When substitutional nickel on the aluminum site (Ni_Al) in sapphire (alumina) (charge 0, spin 1/2, about C1 symmetry, nucleus: Ni with 6 O at 1.87 to 2.01 Å, part of the defect and with the most spin) is calculated with HSE (remark: transition-metal guests' couplings missed their lab check; much of the isotropic part may be the PAW potential's error; the orbital term is left out, and may be large), the smallest-magnitude principal value of the ⁶¹Ni hyperfine tensor is -22.0 MHz, the ⁶¹Ni A-tensor principal value (middle by magnitude) is 24.2 MHz, the largest-magnitude principal value of the ⁶¹Ni hyperfine tensor is 227 MHz and the core spin-polarization part of the ⁶¹Ni Fermi contact interaction is 86.8 MHz.
When a substitutional nickel atom (Ni_C) in cubic diamond (carbon) (charge +1, spin 1/2, about C2v symmetry, nucleus: Ni with 4 C at 1.75 to 1.78 Å, part of the defect and with the most spin) is calculated with HSE (remark: transition-metal guests' couplings missed their lab check; much of the isotropic part may be the PAW potential's error; the orbital term is left out, and may be large), the smallest-magnitude principal value of the ⁶¹Ni hyperfine tensor is 9.51 MHz, the ⁶¹Ni A-tensor principal value (middle by magnitude) is -88.2 MHz, the largest-magnitude principal value of the ⁶¹Ni hyperfine tensor is 92.0 MHz and the core spin-polarization part of the ⁶¹Ni Fermi contact interaction is 12.5 MHz.
When substitutional nickel on the titanium site (Ni_Ti) in tetragonal strontium titanate [I4/mcm] (charge -2, spin 1, about C4h symmetry, nucleus: Ni with 6 O at 2.04 Å, part of the defect and with the most spin) is calculated with HSE (remark: transition-metal guests' couplings missed their lab check; much of the isotropic part may be the PAW potential's error; some of the distortion may be the host's own; the orbital term is left out, and may be large), the smallest-magnitude principal value of the ⁶¹Ni hyperfine tensor is 72.9 MHz, the ⁶¹Ni A-tensor principal value (middle by magnitude) is 73.0 MHz, the largest-magnitude principal value of the ⁶¹Ni hyperfine tensor is 73.0 MHz and the core spin-polarization part of the ⁶¹Ni Fermi contact interaction is 86.5 MHz.